Simulation summary

Compound & Space group & Theory & Largest atom-resolved magnetic moment [Bohr magnetons] & Magnetization [T] & Magnetic energy difference ΔE = E$_{other}$ − E$_{FM}$ (lowest-energy other order) [meV per magnetic atom] \\
\hline
SrBiRuO6 & P-31m & r2SCAN meta-GGA & 1.41 & 0.00 & -270 \\